Calculated properties

Q: What does r2SCAN (our DFT code, on a learned potential's structure, grain ang: 16, mesh ang: 45, relaxed ang: 11) give for a Σ13(510) grain boundary in Mo with C for its tight atom?
A: The grain boundary segregation energy per defect is -1.42 eV and the grain boundary energy is 1.05 J m-2.

Q: What does r2SCAN (our DFT code, on a learned potential's structure, mesh ang: 32) give for a (10$\bar{1}$1) grain boundary in Ru with interstitial O at site 3?
A: The grain boundary segregation energy per defect is -0.49 eV.

Task: estimate the HSE06 (VASP, on a learned potential's structure, coarse mesh) result for the Cu Σ17(530) GB with interstitial O at site 1.
Answer: grain boundary segregation energy per defect -1.25 eV

Task: estimate the DFT (r2SCAN) result for the Ru (21$\bar{3}$0) GB co-doped with S (interstitial position 1) and C (large-volume substitutional position).
Answer: grain boundary segregation energy per defect -1.00 eV, grain boundary energy 0.82 J m-2, excess free volume 1.01 Å and specific resistance AR 1.029 fΩ m²

Task: estimate the DFT (r2SCAN) result for a Σ5(210) grain boundary in Ir with Si at interstitial site 1 and B at interstitial site 2 (2-fold supercell).
Answer: grain boundary segregation energy per defect -1.27 eV and excess free volume 0.766 Å

Task: estimate the PET-MAD (a learned potential) result for a Σ19(331) Cu grain boundary with C at interstitial sites 1 and 2.
Answer: grain boundary segregation energy per defect -0.0700 eV, grain boundary energy 0.76 J m-2 and excess free volume 0.774 Å

Task: estimate the DFT (r2SCAN) result for a Σ9(221) grain boundary in Co with N at interstitial site 1.
Answer: grain boundary segregation energy per defect -0.67 eV and excess free volume 0.425 Å

Task: estimate the DFT (r2SCAN) result for the S-doped Cu Σ9(114) grain boundary (S replacing Cu at the open site).
Answer: grain boundary segregation energy per defect -0.27 eV, grain boundary energy 0.57 J m-2 and excess free volume 0.887 Å

Q: What does r2SCAN (VASP, on a learned potential's structure, cutoff ev: 450, mesh ang: 32, semicore: True) give for a Σ3(112) grain boundary in W with P for its tight atom?
A: The grain boundary segregation energy per defect is -0.9 eV and the grain boundary energy is -0.32 J m-2.

Q: What does HSE06 (our DFT code, on a learned potential's structure, mesh ang: 32) give for a Σ3(111) CSL boundary in W hosting hydrogen in interstitial void no. 1?
A: The grain boundary segregation energy per defect is -1.11 eV and the grain boundary energy is 1.85 J m-2.

Q: What does r2SCAN (our DFT code, on a learned potential's structure, mesh ang: 24, spin orbit: True) give for a W Σ3(112) grain boundary with C at interstitial site 1 (2-fold supercell)?
A: The grain boundary segregation energy per defect is -1.78 eV.

Q: What does HSE06 (our DFT code, on a learned potential's structure, mesh ang: 32) give for a Σ11(332) grain boundary in Mo with O for its roomy atom and S for its tight atom?
A: The grain boundary segregation energy per defect is -1.80 eV.